Computed values

crystal & space group & case & functional & remark & result \\
\hline
monoclinic HfO2 & P21/c & P on O's site, on the O site with 3 Hf neighbours at a mean 2.08 Å, net spin 0 μB at charge +3 and 1 μB at charge +2, in a metastable form at charge +3 & DD-r2SCAN & it has rearranged away from the named sites; one charge is never the lowest (negative U); one vibration describes it poorly; other motions may carry the capture; the host also self-traps holes; such barriers missed their lab check, and real ones can be far lower & non-radiative hole-capture barrier by Marcus theory, starting from charge state +2 0.33 eV \\
RuCp2 adsorbed on Si0.5Ge0.5(100)-(2×1), with one Cl on each dimer atom & - & coverage 0.82 per nm², intact & r2SCAN+rVV10 & the gap nearly closes, so it's sensitive to the cell and method; one random arrangement of the alloy & q$_{ads}$ (Bader, net) 0.06 e; change in vacuum level on adsorption -0.30 eV \\
pristine free-standing hexagonal SiO$_{2}$ bilayer with one S atom on it & - & at its landing site & HSE06-D3(BJ) on r2SCAN+rVV10 geometries & - & total magnetization 2 μB; calculated electronic bandgap at the Gamma point (periodic sheet, 84 atoms) 2.30 eV \\
amorphous TiO$_{2}$ with 4.1 OH per 100 Å² of surface & - & Hf(NO3)4 adsorbed, surface cell area 1.46 nm², p = 10 Pa & transition-state theory on HSE06-D3(BJ)//r2SCAN+rVV10 & not checked against measurements; one patch of a glass that a learned potential made & log10 of the equilibrium fractional coverage of the molecular (non-dissociated) precursor state at 250 °C, ignoring its reactions -0.7 \\
Al(CH3CH(CH2)CH3)Cl2 adsorbed on Al/Rh-terminated RhAl(110) & - & - & rev-vdW-DF2 & - & r$_{max}$(Al–Cl), adsorbate-internal bonds 2.33 Å \\
bare Ge(100), with buckled dimers (p(2×2)) & - & Ge2H6 adsorbed, 1.28 nm² cell, gas at 10 Pa & transition-state theory on rev-vdW-DF2//r2SCAN+rVV10 & this method missed its lab check on desorption & log10 of the equilibrium fractional coverage of the molecular (non-dissociated) precursor state at 250 °C, ignoring its reactions -7.7 \\
bare Mo(110) surface & - & bis(acetylacetonato)dioxomolybdenum adsorbed on a full inhibitor layer of acetylacetone (enol) (bound by Hacac → C5H7O2* + ½ H2; 3.3 per nm²), less one molecule per cell,, in-plane cell area 1.54 nm² & transition-state theory on rev-vdW-DF2//r2SCAN+rVV10 & not checked against measurements; the inhibitors move aside, over an unknown barrier; with estimated vibrations & Arrhenius activation energy E$_{a}$,des for desorption of the intact molecule, T = 250 °C 2.25 eV; log10 k$_{des}$ (k$_{des}$ in s⁻¹) for desorption of the intact molecule at 150 °C -4.7; log10 k$_{des}$ (k$_{des}$ in s⁻¹) for desorption of the intact molecule at 250 °C 0.5; log10 k$_{des}$ (k$_{des}$ in s⁻¹) for desorption of the intact molecule at 350 °C 4.0 \\
gas-phase reaction ReEt(CO)5 → Re(CO)5 + Et & - & - & PBE0-D3(BJ) & - & bond dissociation enthalpy (BDE) at 298 K 199.6 kJ mol⁻¹; ΔS(298 K, 1 bar) for the reaction 177 J/(mol K) \\
amorphous SiO2 with 4.1 OH per nm² & - & reaction O-SiHMe2* + H2O → O-SiMe2(OH)* + H2 (co-reactant's ligand exchange; following O-H* + SiH2Me2 → O-SiHMe2* + H2; the grafted Si is bonded to one O of the surface), 1.45 nm² cell & transition-state theory on HSE06-D3(BJ)//r2SCAN+rVV10 & r2SCAN+rVV10 missed its lab check on barriers; one patch of a glass that a learned potential made & log10 of the rate in s⁻¹ per unoccupied site for gas-phase reactant at 1 Torr crossing the barrier at 100 °C -10.7; log10 of the rate in s⁻¹ per unoccupied site for gas-phase reactant at 1 Torr crossing the barrier at 200 °C -8.4; log10 of the rate in s⁻¹ per unoccupied site for gas-phase reactant at 1 Torr crossing the barrier at 300 °C -6.8; log10 of the rate in s⁻¹ per unoccupied site for gas-phase reactant at 1 Torr crossing the barrier at 400 °C -5.7; base-10 logarithm of the rate constant (s⁻¹) at 100 °C, with the adsorbed state as the initial state -6.3; base-10 logarithm of the rate constant (s⁻¹) at 200 °C, with the adsorbed state as the initial state -2.8 \\
the reaction iPr-amd* → CH3CH(CH2)NC(CH3)NCH(CH3)CH3* + H* on Al/Co-terminated CoAl(110) & - & iPr-amd: N,N'-diisopropylacetamidinate & harmonic transition-state theory on r2SCAN+rVV10//rev-vdW-DF2 & the same calculation in rev-vdW-DF2 missed its lab check on barriers; the program warned about an electronic state; the slab's lower magnetic state isn't used & log10 k$_{f}$(200 °C) in s⁻¹ 11.4; log10 k$_{f}$(300 °C) in s⁻¹ 11.7; log10 k$_{f}$(400 °C) in s⁻¹ 11.9; base-10 logarithm of the per-site reverse rate constant in s⁻¹ at 300 °C and unit coverages 2.2 \\
amorphous InGaZnO_x (In/Ga/Zn molar ratio 3/1/2) & - & O atom (bonded to 4 In at 2.14 to 2.22 Å), pristine, quenched model 7 & HSE06 on r2SCAN geometries & such values missed their lab check; a learned potential made the glass & ¹⁷O quadrupolar coupling constant C_Q -2.21 MHz \\
free pair of neutral neon and platinum atoms & - & head-on approach along the lowest potential curve found, at the stated c.m. energy & scalar-relativistic CCSD(T) & not checked against measurements; lacks spin-orbit coupling, which matters here & closest-approach distance at 1 eV 1.974 Å; closest-approach distance at 3 eV 1.688 Å; closest-approach distance at 10 eV 1.438 Å; closest-approach distance at 30 eV 1.218 Å; closest-approach distance at 100 eV 0.969 Å \\